With r²SCAN + spin-orbit coupling, we obtain for CuCrVS4 [Imma] a magneto-crystalline anisotropy energy density K_MCA of 0.016 MJ/m³, an anisotropy energy E_ani of 0.0061 meV per magnetic atom, a μ₀H_a of 0.10 T, a hardness parameter κ of 0.36 and a theoretical maximum energy product of 24 kJ/m³.
Calculations on intermetallic FeAu5 [C2/m] with r²SCAN + spin-orbit coupling yield an orbital moment μ_L of Fe for spins parallel to [1 0.09 −0.33] of 0.001 μ_B and an orbital moment μ_L of Fe for spins parallel to [0.14 1 0.48] of 0.003 μ_B.
With r²SCAN, we obtain for Ag2CdS3SeSi [Cm] an rms atomic displacement of silver per Cartesian direction at 0 K of 0.058 Å, an rms atomic displacement of cadmium per Cartesian direction at 0 K of 0.049 Å, an rms atomic displacement of silicon per Cartesian direction at 0 K of 0.049 Å, an rms atomic displacement of selenium per Cartesian direction at 0 K of 0.047 Å and an rms atomic displacement of sulfur per Cartesian direction at 0 K of 0.054 Å.
With r²SCAN, we obtain for Mg6Ir2Pd [P-3m1] a V_zz(Ir) of -3.62 ×10²¹ V/m², an asymmetry parameter of the electric field gradient at Ir of 0.00, a size of the Ir NMR quadrupolar coupling C_Q of 71.5 MHz and a maximum iridium nuclear quadrupole resonance (NQR) frequency of 35.7 MHz.